Simulation summary

| crystal | functional | remark | bond dissociation energy at 0 K [eV] |
|---|---|---|---|
| the gas-phase dissociation Te(NH2)(OtBu) → Te(NH2) + OtBu | CCSD(T)//ωB97X-D3(BJ) | not checked against measurements | 2.50 |